1. Ba₂Ga₂Ge₂As (C2/m, no. 12): r2SCAN meta-GGA CIELAB lightness L* 75, a* -2, b* value 2, metric chroma C*ab 3
2. LaPt2Al4Si (P4/nmm): r2SCAN meta-GGA CIELAB lightness L* 73, a* -2, b* value 1, metric chroma C*ab 2
3. Nb14RhIr (Cmmm): r2SCAN meta-GGA CIELAB lightness L* 84, a* 0.00, b* value 6, metric chroma C*ab 6
4. Sr2Au5Zn2 (P4/mmm): r2SCAN meta-GGA CIELAB lightness L* 85, a* -2, b* value -4, metric chroma C*ab 4